compound & symmetry & case & method & enthalpy of dissolution per Ti atom [eV] & titanium solution energy E_sol at saturation [eV] & Ti solute misfit volume ΔV [Å3] \\
\hline
Ru7Ta & No. 187 & dilute Ti impurity & r²SCAN & -1.06 & 0.62 & -2.2 \\
CoFe3 & No. 123 & dilute Ti impurity & r²SCAN & -0.34 & 0.27 & 3.3 \\